Simulation summary

| Compound | Space group | Case | Functional | Remark | Result |
|---|---|---|---|---|---|
| electron-impact cracking of Fe(C6H6)(C4H6) gas to Fe(C4H6)⁺ + C6H6 + 2e⁻ | - | ligand: butadiene | B2GP-PLYP-D3(BJ)//ωB97X-D3(BJ) | not checked against measurements; the double hybrid and the other functionals disagree; spin-contaminated | thermochemical threshold energy at 0 K 9.78 eV |
| unmodified silver (111) | - | ordered monolayer of the carboxylic acid C12H25NO2 (R-COOH → RCOO* + ½ H2, R = 11-aminoundecyl), coverage 3.97 molecules nm⁻², 2 per surface cell | rev-vdW-DF2 | this kind of calculation missed its lab check; such changes were mostly too negative | change in work function on coating -0.97 eV |
| tetragonal (P42/nmc) HfO2 with K on 6.25% of the cation sites and compensating vacancies on 4.69% of the O sites | - | stress-free, one quasi-random Hf30K2O61 cell | PBEsol | the same calculation in r2SCAN+rVV10 missed its lab check; the polar phase is strongly distorted; the tetragonal cell is distorted, and is tetragonal only on average | energy relative to the polar Pca21 phase -53.8 meV per formula unit |
| bare W(110) | - | C atom (bonded to O and Co, and to 3 W of the surface; one of 2 alike) of intact adsorbed CoCp(CO)2, coverage 0.88 per nm² | PBEsol ΔSCF on r2SCAN+rVV10 geometries | not checked against measurements; at best metastable, as a reacted form is lower | core-level C 1s binding-energy shift (relative to C bonded to O and Co in gaseous CoCp(CO)2, after adding the adsorbate-free surface's work function) -3.08 eV |
| HfO2 | Pca21 | pair made of silicon at the hafnium position and titanium at the hafnium position, charge -1, C1 symmetry, atom: the defect's Si, with 6 O as neighbours | r2SCAN | - | on-site force constant (stiffest axis, with all other atoms held) 27.4 eV/Å²; on-site force constant (middle axis, with all other atoms held) 17.6 eV/Å²; on-site force constant (softest axis, with all other atoms held) 15.3 eV/Å² |
| gaseous Sc(OAc)2 | - | name: bis(acetato)scandium | ωB97M-V//ωB97X-D3(BJ) | not checked against measurements | adiabatic electron affinity 0.02 eV |
| hexagonal BN | - | boron on the nitrogen site, at the measured lattice, charge +1, spin 1/2, about C1 symmetry, nucleus: B with 3 B at 1.69 to 1.83 Å and 1 N at 1.77 Å, part of the defect and with the most spin | HSE06 | the state is in doubt; in a test radical the isotropic part was over 25% off the all-electron value | isotropic ¹¹B hyperfine coupling a 12.8 MHz; axial ¹¹B hyperfine coupling b (A∥ = a + 2b) 33.4 MHz |
| diamond cubic Si | Fd-3m | Pt on Si's site next to Se on Si's site, charge 0, spin 1, about C3v symmetry, nucleus: Si with 4 Si at 2.36 Å, 7.7 Å from the atom with the most spin, mean of 6 alike | r2SCAN on HSE06 geometries | the ground state is unsure; sensitive to the k-mesh; rough, as it's sensitive to the k-mesh; the isotropic part lacks core polarization | isotropic ²⁹Si hyperfine coupling a -4.42 MHz; axial ²⁹Si hyperfine coupling b (A∥ = a + 2b) -0.88 MHz |